organosilicate glass (SiCOH) with one methyl group to three Si (modelled as Si30C10O55H30), reaction Si-O + CH3OH → Si-OCH3 + H-O of one molecule with one Si-O bond, at one 1.64 Å bond picked as typical, with the attacked Si bonded to 3 O and 1 C, and the leaving O to 2 Si at an angle of 132° to the bond
functional: r²SCAN on r²SCAN+rVV10 geometries
remark: not checked against measurements; the glass is a bond-switching model
energy of the molecule beside the bond before it reacts (relative to the free gas and the empty glass): -0.21 eV

Ru (space group P6₃/mmc), chlorine atoms randomly occupying ruthenium lattice sites, N_defects/N_sites = 3.1/100, static ions, directional average
functional: PBEsol + Kubo-Greenwood
residual resistivity: 27.6 μΩ cm
residual resistivity per defect concentration: 8.8 μΩ cm per % of sites

ordered Hf₀.₅Zr₀.₅O₂ (space group Pc), La_Hf–Ta_Hf, polar orthorhombic phase, Hf and Zr in alternate (001) planes, charge -1, spin 1/2, about C1 symmetry, nucleus: La with 8 O at 2.22 to 2.96 Å, part of the defect, 3.79 Å from the atom with the most spin
functional: r²SCAN on HSE06 geometries
net spin on the atom (in its Voronoi cell): 0.007 electrons

hydrogen-terminated Ge(111) surface, neutral Te atom on Ge's site, in-plane supercell area 1.25 nm²
functional: HSE06-D3(BJ)//r²SCAN+rVV10
remark: r2SCAN+rVV10 missed its lab check; includes a rearrangement of the surface
segregation energy from the eighth atomic layer to the second atomic layer (negative if favourable): -0.99 eV
segregation energy from the eighth atomic layer to the third atomic layer (negative if favourable): -0.88 eV

initially bare Ta(110), after adsorbing 13.0 Cl per nm², removal of one surface atom as Ta(g), 0.92 nm² cell
functional: r²SCAN+rVV10
remark: not checked against measurements; an upper bound
removal energy (at the easiest site found, with any ligands taken from the surface): 10.41 eV

near-interface V_P-F defect in an Al₂O₃/In-terminated InP(001) stack, depth 2.0 Å in InP from interface 1, upper cation-terminated InP(001)/Al₂O₃ interface
functional: DFT-HSE06
remark: one site in one model; includes a wider rearrangement of the stack; its depth differs with its charge; not checked against measurements
binding energy (positive if bound) relative to a free F atom (charge +1 before and after): 4.11 eV
binding energy (positive if bound) relative to a free F atom (charge 0 before and after): 5.27 eV
binding energy (positive if bound) relative to a free F atom (Fermi level at mid-gap of InP): 4.73 eV
binding energy (positive if bound) relative to a free F atom (Fermi level at the CBM of InP): 5.21 eV

aqueous species Cu(NH₃)₄(H₂O)³⁺, square-pyramidal, spin multiplicity 1
functional: B3LYP-D4/C-PCM with no outer waters
highest harmonic wavenumber: 3835 cm-1

bixbyite In2O3 (space group Ia-3), N on O's site next to Zn on In's site, charge +3, spin 1/2, on the In site with 6 O at a mean 2.19 Å, about C1 symmetry, nucleus: Zn with 1 N at 1.93 Å and 3 O at 1.93 to 1.95 Å, part of the defect, 1.93 Å from the atom with the most spin
functional: DD-PBE0 on HSE06 geometries
quadrupole coupling eQVzz/h of ⁶⁷Zn: 28.4 MHz
net spin on the atom (in its Voronoi cell): 0.028 electrons

reaction C2H2* → 2 CH* on Si/Ti-terminated C54-TiSi2(131) (axes a < b < c)
functional: harmonic transition-state theory on rev-vdW-DF2
remark: this method missed its lab check on barriers
log10 of the forward rate constant in s⁻¹ (200 °C): 2.0
log10 of the forward rate constant in s⁻¹ (300 °C): 4.0
log10 of the forward rate constant in s⁻¹ (400 °C): 5.4
log10 of the backward rate constant in s⁻¹ (300 °C, per site at unit coverages): 2.9
log10 of the reaction probability per collision from the gas (300 °C): 0.0

fluorinated monoclinic HfO2(001), with 7.6 bridging F per nm², Mo atom (bonded to 6 C) of intact adsorbed Mo(CO)6, coverage 0.95 per nm²
functional: r²SCAN ΔSCF on r²SCAN+rVV10 geometries
remark: not checked against measurements; one of several forms of this termination; the surface is metastable, as it has a lower form; less sure for a transition metal in a compound
core-level Mo 3d5/2 binding-energy shift (relative to Mo bonded to 6 C in gaseous hexacarbonylmolybdenum): 0.12 eV
initial-state part of the Mo 3d5/2 shift (relative to Mo bonded to 6 C in gaseous hexacarbonylmolybdenum): 1.01 eV
final-state (screening) part of the Mo 3d5/2 shift (relative to Mo bonded to 6 C in gaseous hexacarbonylmolybdenum): -0.89 eV

single W adatom on Mo(110)-(2×1)-O with 0.5 ML of O in threefold hollow sites, surface reaction allowed
functional: r²SCAN+rVV10
remark: this method missed its lab check; it reacts with the surface, and a lower structure may well be missing
binding energy against the free atom (positive if bound): 5.80 eV

α-cristobalite SiO₂(101) at a hydroxyl coverage of 4.9 nm⁻² (one OH per silanol Si), reaction O-AlMeCl* + H2O2 → O-AlCl(OMe)* + H2O (oxidant's insertion; following O-H* + AlMe2Cl → O-AlMeCl* + CH4; the grafted Al is bonded to one O and one OH of the surface), A_cell = 1.63 nm²
functional: r²SCAN+rVV10
change in the cell's outward dipole (after the step, with any gaseous product gone, from the surface before the step): -0.07 e Å

Si dangling bond bonded to three C atoms near the interface between nitrided SiO₂ and the polar faces of 4H-SiC, 0.7 Å into the 4H-SiC from interface 1, the Si face, (0001), of 4H-SiC against nitrided SiO2, total charge +1, reaction: Si-H → bare Si + H on a nearby anion
functional: DFT-r2SCAN
remark: one path at one site in one model; only H's modes are counted; the same calculation in HSE06 missed its lab check
zero-point correction to the forward barrier (with hydrogen): -0.104 eV
zero-point correction to the forward barrier (with deuterium): -0.073 eV
zero-point correction to the reverse barrier (with hydrogen): -0.189 eV
zero-point correction to the reverse barrier (with deuterium): -0.134 eV
zero-point correction to the reaction energy (with hydrogen): 0.085 eV
zero-point correction to the reaction energy (with deuterium): 0.060 eV

vapor-phase ligand metathesis of HfI₄ with TiCl₄ giving HfClI₃ and TiCl₃I
functional: r²SCAN-D4//ωB97X-D3(BJ)
remark: not checked against measurements; a lower saddle may exist
transition-state enthalpy at 298 K (relative to the separated reactants, singlet path, step 1 of 2): -2.8 kJ/mol

thermal ALD of Cu on Cu(111) from Cu(hfac)2, then O2, then H2, doses: 10 Pa for 2 s then 100 Pa for 10 s then 100 Pa for 10 s, with 5 s purges, hfac: hexafluoroacetylacetonate
functional: a mean-field microkinetic model on r²SCAN+rVV10//rev-vdW-DF2 (worse than guessing on published processes)
remark: this model missed its lab check; the precursor already loosens a ligand as it lands; the model has no sink for the precursor's carbon, so any that stays limits growth; saturation is unsure, as dense layers rebuild the surface; self-limited growth
net Cu growth per cycle (200 °C): 0.29 atoms/nm²
net Cu growth per cycle (400 °C): 1.1 atoms/nm²

tetragonal P42/nmc ZrO₂ (100) film sandwiched between Pt(110) electrodes under short-circuit conditions, film of 8 cation layers held to the polar phase's cell, pseudocubic indexing, 4-fold axis in-plane and aligned with the polar phase's long axis, face-centred cubic Pt in-plane strained to the film, abrupt, single domain
functional: LDA on r²SCAN+rVV10 geometries
remark: the same calculation in HSE06 missed its lab check; the electrode is strained by up to 5.3%; an electrode reconstructed
electron barrier (mean of both interfaces): 1.60 eV
hole barrier (mean of both interfaces): 2.37 eV

reaction Rh(C2H4)2(Cp)* → Rh(C2H4)2* + (Cp)* on Rh(111) precovered with 7.6 CO per nm², slab cell with a surface area of 1.57 nm²
functional: RPBE//rev-vdW-DF2
remark: any barrier to entering the layer is left out; DFT didn't follow the whole path
energy of the transition state relative to the gas-phase reactant: 0.99 eV

one H2 molecule on free-standing graphene with a trivacancy
functional: r²SCAN+rVV10
remark: r2SCAN+rVV10 missed its lab check on the few such cases measured; bonds of the sheet break open; one such state, which may not be the lowest
energy relative to the free gas (dissociated and chemisorbed): -3.36 eV

amorphous SnO₂ network, reaction Sn-O + CH3OH → Sn-OCH3 + H-O of one molecule with one Sn-O bond, breaking one 2.09 Å bond picked to give a low-energy product, where the target Sn has 6 bonds to O and the outgoing O has 3 to Sn, the breaking one meeting the others at 106° and 124°
functional: transition-state theory on r²SCAN+rVV10
remark: not checked against measurements; a learned potential made the glass; other bonds change too; may be several orders of magnitude too high; the search is unsure in glasses with a metal; a higher saddle may lie on the way; no tunnelling or back reaction
log10 of the rate per bond in s⁻¹ (in equilibrium with the gas at 1 bar, 25 °C): -25.5

amorphous GeS₂ network, reaction Ge-S + H2S → Ge-SH + H-S of one molecule with one Ge-S bond, for one 2.15 Å Ge–S bond chosen for its low-energy transition state, attacked Ge coordinated by 3 S, leaving S by 2 Ge, Ge–S–Ge angle 105°
functional: PBE0-D3(BJ) on r²SCAN+rVV10 geometries
remark: a learned potential made the glass
calculated gap of the cell at Γ (before the molecule comes): 2.79 eV
calculated gap of the cell at Γ (with the molecule beside it, before it reacts): 3.06 eV

surface reaction CH₃CH(CH₃)OH(ads) → CH₃CH(CH₂)OH(ads) + H(ads) on Cp-covered Ir(111) (1.9 Cp nm⁻²), slab cell with a surface area of 1.61 nm²
functional: harmonic transition-state theory on rev-vdW-DF2
remark: this method missed its lab check on clean surfaces' barriers; the layer has a lower arrangement that the search missed; may be too fast, as any rise to the separated fragments isn't counted
log10 of the forward rate constant in s⁻¹ (200 °C): 4.9
log10 of the forward rate constant in s⁻¹ (300 °C): 6.2
log10 of the forward rate constant in s⁻¹ (400 °C): 7.0
log10 of the reaction probability per collision from the gas (300 °C, if the layer doesn't block it): -4.8

MoCl₅(g) + 3/2 Si₃H₈(g) → MoSi₂(s) + 5/2 SiCl₂(g) + 6 H₂(g)
functional: ωB97M-V with measured sublimation enthalpies and rev-vdW-DF2's formation energy of the solid
remark: this method missed its lab check
reaction enthalpy at 298 K: -3.68 eV

SiH₂Cl₂ adsorption complex on hydroxylated α-Al₂O₃(0001) (5.1 terminal OH/nm², 5.1 bridging OH/nm²), coverage 0.73 per nm², reacted: split into SiOH3Cl (with OH from the surface, unbound) and Cl (on Al), 1 Si-Cl bond opened
functional: RPBE-D3//r²SCAN+rVV10
remark: not checked against measurements; other products may be lower
reactive adsorption energy from the gas (negative if exothermic): -1.06 eV

GaF₃(01-12) at its fivefold site, reaction Ga* + 3 F* + 2 NMe3(g) → Ga vacancy + GaF3(NMe3)2(g) at a top Ga atom (originally bonded to 5 F), 2.01 nm² slab cell
functional: HSE06-D3(BJ)//r²SCAN+rVV10
remark: not checked against measurements
overall reaction energy per atom removed: 1.38 eV

hexagonal La2O3 (space group P-3m1), Ni on La's site, net spin 2 μB at charge -1 and 1 μB at charge -2, in a metastable form at charge -1
functional: DFT-r2SCAN
remark: it has rearranged away from the named sites; such values missed their lab check
emission width at 0 K (electron capture at charge -1): 0.44 eV

4H-SiC, Sc_Si–Fᵢ, 4H polytype, charge +1, spin 1/2, on the quasi-cubic site of Si, about Cs symmetry, nucleus: C with 3 Si at 1.86 to 1.88 Å and 1 Sc at 2.17 Å, with the most spin
functional: DFT-HSE06
principal ¹³C hyperfine value (smallest in size): 8.92 MHz
principal ¹³C hyperfine value (middle in size): 9.18 MHz
principal ¹³C hyperfine value (largest in size): 177 MHz
core-polarization part of the isotropic ¹³C hyperfine coupling: -64.7 MHz

Si(OCH₃)₄ + HI → SiI(OCH₃)₃ + CH₃OH (gas-phase protonolysis)
functional: r²SCAN-D4//ωB97X-D3(BJ)
remark: the same calculation in ωB97M-V missed its lab check on activation energies
activation enthalpy at 298 K (from separated reactants, singlet path): 72.8 kJ/mol

Si₃H₈* → SiH₃SiHSiH₃* + H* step on a CoSi(100) slab with Co/Si termination and 0.6 iPr-dad per nm² already adsorbed, 1.56 nm² cell, iPr-dad: 1,4-diisopropyl-1,4-diazabutadiene
functional: harmonic transition-state theory on RPBE//rev-vdW-DF2
log10 of the backward rate constant in s⁻¹ (300 °C, per site at unit coverages): 6.4
log10 of the reaction probability per collision from the gas (300 °C, if the layer doesn't block it): 0.0

gaseous RhOI2, name: diiodooxorhodium
functional: G0W0@ωB97X-D3(BJ)//ωB97X-D3(BJ)
remark: not checked against measurements
binding energy of occupied level 19 (counted from the highest, with levels of like energy grouped): 21.4 eV
binding energy of occupied level 20 (counted from the highest, with levels of like energy grouped): 29.2 eV
binding energy of occupied level 21 (counted from the highest, with levels of like energy grouped): 30.3 eV

Mo₃₆Si₂₄O₄₀ with an amorphous structure, rapidly cooled from the liquid state
functional: LDA on PBEsol geometries
remark: its elements have begun to separate, so it may depend on the cell's size; a learned potential made the glass
density of states at the Fermi level: 0.34 states/(eV atom)

initially bare α-MoO3(010), after replacing 1.5 O per nm² by 2 Cl each, 1.29 nm² cell
functional: rev-vdW-DF2//r²SCAN+rVV10
remark: a rebuilt layer, which a real surface needn't reach; the slab may be too thin
shift of the vacuum level from the unmodified surface (against the potential deep in the slab): -0.44 eV

beta-Ga₂O₃, Sn_Ga–Zn_Ga, charge +1, spin 1/2, on the Ga site with 4 O at a mean 1.84 Å and the Ga site with 6 O at a mean 2.00 Å, about Cs symmetry, nucleus: Ga with 6 O at 1.88 to 2.10 Å, 4.36 Å from the atom with the most spin, mean of 2 alike
functional: DD-PBE0 on HSE06 geometries
remark: the isotropic part lacks core polarization
isotropic ⁶⁹Ga hyperfine coupling a: -3.37 MHz
axial ⁶⁹Ga hyperfine coupling b (A∥ = a + 2b): 0.26 MHz